First-principles data

| Compound | Space group | Functional | Result |
|---|---|---|---|
| B2 AgMg | Pm-3m | r²SCAN | permittivity at 633 nm (ε1) -8.5; permittivity at 633 nm (ε2) 18 |
| InCs6P3 | P21/m | r2SCAN+rVV10 | formation energy -0.52 eV per atom |
| InAuAg14 | Amm2 | r²SCAN | formation energy -0.03 eV per atom |
| Cd3Ag2P10 | R3m | r²SCAN | nearest neighbours (P–P) 2.19 Å; nearest neighbours (Ag–P) 2.47 Å; nearest neighbours (Cd–P) 2.63 Å |
| Mn3GeC | I4/mcm | r²SCAN | permittivity at 633 nm (ε1) 1.2; permittivity at 633 nm (ε2) 22 |
| BiAuAg4 | Pmma | r²SCAN | mean Bader charge (Ag) 0.05 e; mean Bader charge (Au) -0.45 e; mean Bader charge (Bi) 0.25 e |
| ordered MgIn0.5Ga0.5 | P4/mmm | r²SCAN | formation energy -0.11 eV per atom |
| GaMoB | Cmcm | r²SCAN | interband ε2 (3 eV) 24; interband ε2 (5 eV) 19 |
| SrHfS3 | C2/m | r2SCAN shifted to the HSE06 gap | refractive index at 589 nm (at 36° from a) 2.48; refractive index at 589 nm (at 40° from c) 2.73; refractive index at 589 nm (along b) 2.83 |
| W2TlRbO8 | P-3m1 | r²SCAN | electron effective mass 7.80 electron masses |
| Pd2BiSe3 | P-3m1 | r²SCAN | elastic constant (C11) 79.3 GPa; elastic constant (C12) 51.1 GPa; elastic constant (C13) 46.1 GPa; elastic constant (C33) 74.3 GPa; elastic constant (C44) 31.7 GPa; elastic constant (C14) 4.9 GPa |
| A-site-ordered perovskite ThMn4Cu3O12 | - | r2SCAN+U | site moments (Cu) -0.63 μB; site moments (Mn) 3.12 μB; site moments (O) -0.11 μB |
| V3CaO8 | C2/m | GW (G₀W₀@r2SCAN) | calculated least direct gap 1.63 eV; calculated band gap with spin-orbit coupling 1.53 eV; distance between the two spins' valence tops 1.87 eV; distance between the two spins' conduction bottoms 0.46 eV; quasiparticle weight at valence top 0.68; quasiparticle weight at conduction bottom 0.70 |
| Na3ThC4O12 | R32 | r²SCAN | magnetisation 0.047 T |
| Ga2Y3 | I4/mcm | r²SCAN | mean Bader charge (Y) 1.45 e; mean Bader charge (Ga) -2.18 e |
| C16H6AuCuF10N2 | P1 | r2SCAN+rVV10 | elastic constant (C44) 15.3 GPa; elastic constant (C55) 3.7 GPa; elastic constant (C66) 4.3 GPa; elastic constant (C14) -0.1 GPa; elastic constant (C15) 2.1 GPa; elastic constant (C16) -0.7 GPa |